A boron-on-indium substitution in bixbyite indium oxide (In site with C2 symmetry, charge state +2, B relaxed off-site) was studied in DFT-PBEsol, where its on-site force constant of B along the softest direction equals 18.3 eV/Å², its on-site force constant of B along the intermediate principal axis equals 26.7 eV/Å² and its maximum principal value of the onsite force-constant tensor Φ$_{ii}$ of the boron atom equals 30.0 eV/Å².